Calculated properties

| Crystal | System | Theory | Remark | C_Q (e²qQ/h) of ⁷¹Ga [MHz] |
|---|---|---|---|---|
| amorphous InGaZnO<sub>4</sub> (a-InGaZnO<sub>4</sub>) | Ga atom (bonded to 4 O; 2.87 Å from the defect) at interstitial H (charge -1; as H on metal; nearest metals In at 1.7 Å, Ga at 1.9 Å, Ga at 2.9 Å, In at 3.4 Å and In at 3.5 Å) | HSE06 on r2SCAN geometries | such values missed their lab check; a learned potential made the glass; usually not the lowest form at this charge | 19.3 |